When the initial uptake of bis(cyclopentadienyl)dimethylhafnium with no inhibitor on bare Cu(111) versus β-Si₃N₄(0001) with 6.0 OH and 6.0 NH per nm² (precursor pressure at the surface 10 Pa) is calculated with transition-state theory on optB88-vdW//r2SCAN+rVV10 (no better than guessing on published processes) (remark: r2SCAN+rVV10 missed its lab check on sticking probabilities; first steps on ideal surfaces, not a film's selectivity; the limits are for a further step that takes 1 s or no time; the slab has a lower form; this approach missed its lab check on selectivity; uptake on Cu(111) may be too high), the lower bound on log10 of the Cu(111):hydroxylated Si₃N₄ uptake-rate ratio at 150 °C is -10.7, the lower bound on log10 of the Cu(111):hydroxylated Si₃N₄ uptake-rate ratio at 250 °C is -8.9, the lower bound on log10 of the Cu(111):hydroxylated Si₃N₄ uptake-rate ratio at 350 °C is -7.5, the upper limit of lg of the ratio of uptake rates, Cu(111) over hydroxylated Si₃N₄, at 150 °C is -4.9, the upper limit of lg of the ratio of uptake rates, Cu(111) over hydroxylated Si₃N₄, at 250 °C is -4.0 and the upper limit of lg of the ratio of uptake rates, Cu(111) over hydroxylated Si₃N₄, at 350 °C is -3.4.